| crystal | space group | case | functional | remark | result |
|---|---|---|---|---|---|
| GaGePSr2 | #11 | holes | r2SCAN+SOC | The undoped crystal's own electrons and holes change the coefficient by 10 μV/K or more up to 10¹⁸ per cm³ at 300 K, up to 10¹⁹ at 600 K and up to 10²⁰ at 900 K, and the second set's often at heavier doping and lower temperature too. Those values hang on the gap, and on giving electrons and holes the same relaxation time. r2SCAN usually makes a gap too narrow. HSE06 gives these bands a gap of 0.39 eV | Seebeck coefficient at 900 K (doping 1e+18 per cm³) 46 μV/K; Seebeck coefficient at 900 K (doping 1e+19 per cm³) 63 μV/K; Seebeck coefficient at 900 K (doping 1e+20 per cm³) 122 μV/K; Seebeck coefficient at 900 K (doping 1e+21 per cm³) 30 μV/K |
| strontium orthotitanate (Sr2TiO4) | #14 | holes | r2SCAN+SOC | The holes are so heavy that they may hop rather than move in bands, which the calculation assumes | Seebeck coefficient at 900 K (doping 1e+18 per cm³) 818 μV/K; Seebeck coefficient at 900 K (doping 1e+19 per cm³) 620 μV/K; Seebeck coefficient at 900 K (doping 1e+20 per cm³) 421 μV/K; Seebeck coefficient at 900 K (doping 1e+21 per cm³) 224 μV/K |
| scheelite-type F4SrZn | - | CB electrons | r2SCAN+SOC | - | Seebeck coefficient at 900 K (doping 1e+18 per cm³) -562 μV/K; Seebeck coefficient at 900 K (doping 1e+19 per cm³) -365 μV/K; Seebeck coefficient at 900 K (doping 1e+20 per cm³) -179 μV/K |
| InAsS4 | I-4 | holes | r2SCAN+SOC | - | Seebeck coefficient at 900 K (doping 1e+18 per cm³) 807 μV/K; Seebeck coefficient at 900 K (doping 1e+19 per cm³) 609 μV/K; Seebeck coefficient at 900 K (doping 1e+20 per cm³) 412 μV/K; Seebeck coefficient at 900 K (doping 1e+21 per cm³) 223 μV/K |
| AgBO2 | Cc | holes | r2SCAN+SOC | - | Seebeck coefficient at 900 K (doping 1e+18 per cm³) 701 μV/K; Seebeck coefficient at 900 K (doping 1e+19 per cm³) 503 μV/K; Seebeck coefficient at 900 K (doping 1e+20 per cm³) 306 μV/K; Seebeck coefficient at 900 K (doping 1e+21 per cm³) 119 μV/K |
| α-Bi2O5Se | - | CB electrons | r2SCAN+SOC | - | Seebeck coefficient at 900 K (doping 1e+18 per cm³) -684 μV/K; Seebeck coefficient at 900 K (doping 1e+19 per cm³) -486 μV/K; Seebeck coefficient at 900 K (doping 1e+20 per cm³) -289 μV/K; Seebeck coefficient at 900 K (doping 1e+21 per cm³) -101 μV/K |
| lanthanum hafnate (La2Hf2O7) | #36 | CB electrons | r2SCAN+SOC | - | Seebeck coefficient at 900 K (doping 1e+18 per cm³) -703 μV/K; Seebeck coefficient at 900 K (doping 1e+19 per cm³) -505 μV/K; Seebeck coefficient at 900 K (doping 1e+20 per cm³) -306 μV/K; Seebeck coefficient at 900 K (doping 1e+21 per cm³) -113 μV/K |
| Ag2HgSiTeS3 | Cm | electrons | r2SCAN+SOC | The undoped crystal's own electrons and holes change the coefficient by 10 μV/K or more up to 10¹⁸ per cm³ at 600 K and up to 10¹⁹ at 900 K, and the second set's often at heavier doping and lower temperature too. Those values hang on the gap, and on giving electrons and holes the same relaxation time. r2SCAN usually makes a gap too narrow. HSE06 gives these bands a gap of 1.09 eV | Seebeck coefficient at 900 K (doping 1e+18 per cm³) -246 μV/K; Seebeck coefficient at 900 K (doping 1e+19 per cm³) -265 μV/K; Seebeck coefficient at 900 K (doping 1e+20 per cm³) -144 μV/K |
| C6H12MgO14P2 | #2 | holes | r2SCAN+SOC | The holes are so heavy that they may hop rather than move in bands, which the calculation assumes | Seebeck coefficient at 900 K (doping 1e+18 per cm³) 794 μV/K; Seebeck coefficient at 900 K (doping 1e+19 per cm³) 595 μV/K; Seebeck coefficient at 900 K (doping 1e+20 per cm³) 397 μV/K; Seebeck coefficient at 900 K (doping 1e+21 per cm³) 194 μV/K |
| Ba3Al2P4 | Pnma | holes | r2SCAN+SOC | - | Seebeck coefficient at 900 K (doping 1e+18 per cm³) 718 μV/K; Seebeck coefficient at 900 K (doping 1e+19 per cm³) 520 μV/K; Seebeck coefficient at 900 K (doping 1e+20 per cm³) 324 μV/K; Seebeck coefficient at 900 K (doping 1e+21 per cm³) 135 μV/K |
| O8SrV2Zr | #164 | holes | r2SCAN+SOC | - | Seebeck coefficient at 900 K (doping 1e+18 per cm³) 801 μV/K; Seebeck coefficient at 900 K (doping 1e+19 per cm³) 603 μV/K; Seebeck coefficient at 900 K (doping 1e+20 per cm³) 406 μV/K; Seebeck coefficient at 900 K (doping 1e+21 per cm³) 222 μV/K |
| Ag2InF5 | Cmcm | holes | r2SCAN+SOC | The undoped crystal's own electrons and holes change the coefficient by 10 μV/K or more up to 10¹⁸ per cm³ at 900 K, and the second set's often at heavier doping and lower temperature too. Those values hang on the gap, and on giving electrons and holes the same relaxation time. r2SCAN usually makes a gap too narrow. HSE06 gives these bands a gap of 2.94 eV; The holes are so heavy that they may hop rather than move in bands, which the calculation assumes | Seebeck coefficient at 900 K (doping 1e+18 per cm³) 797 μV/K; Seebeck coefficient at 900 K (doping 1e+19 per cm³) 618 μV/K; Seebeck coefficient at 900 K (doping 1e+20 per cm³) 420 μV/K; Seebeck coefficient at 900 K (doping 1e+21 per cm³) 222 μV/K |
| F6GaSc | #225 | holes | r2SCAN+SOC | - | Seebeck coefficient at 900 K (doping 1e+18 per cm³) 897 μV/K; Seebeck coefficient at 900 K (doping 1e+19 per cm³) 699 μV/K; Seebeck coefficient at 900 K (doping 1e+20 per cm³) 501 μV/K; Seebeck coefficient at 900 K (doping 1e+21 per cm³) 302 μV/K |
| Li2Si | #166 | CB electrons | r2SCAN+SOC | The undoped crystal's own electrons and holes change the coefficient by 10 μV/K or more up to 10²¹ per cm³ at 300 K, up to 10²¹ at 600 K and up to 10²¹ at 900 K, and the second set's often at heavier doping and lower temperature too. Those values hang on the overlap, and on giving electrons and holes the same relaxation time. r2SCAN can close a real gap. HSE06 gives these bands no gap | Seebeck coefficient at 900 K (doping 1e+18 per cm³) -8 μV/K; Seebeck coefficient at 900 K (doping 1e+19 per cm³) -8 μV/K; Seebeck coefficient at 900 K (doping 1e+20 per cm³) -8 μV/K; Seebeck coefficient at 900 K (doping 1e+21 per cm³) -6 μV/K |
| As2BaMg | #42 | CB electrons | r2SCAN+SOC | The undoped crystal's own electrons and holes change the coefficient by 10 μV/K or more up to 10¹⁹ per cm³ at 300 K, up to 10¹⁹ at 600 K and up to 10²⁰ at 900 K, and the second set's often at heavier doping and lower temperature too. Those values hang on the gap, and on giving electrons and holes the same relaxation time. r2SCAN usually makes a gap too narrow. HSE06 gives these bands a gap of 0.12 eV | Seebeck coefficient at 900 K (doping 1e+18 per cm³) -106 μV/K; Seebeck coefficient at 900 K (doping 1e+19 per cm³) -106 μV/K; Seebeck coefficient at 900 K (doping 1e+20 per cm³) -101 μV/K |
| BaSrInNbO6 | F-43m | holes | HSE06+SOC | - | Seebeck coefficient at 900 K (doping 1e+18 per cm³) 858 μV/K; Seebeck coefficient at 900 K (doping 1e+19 per cm³) 660 μV/K; Seebeck coefficient at 900 K (doping 1e+20 per cm³) 462 μV/K; Seebeck coefficient at 900 K (doping 1e+21 per cm³) 265 μV/K |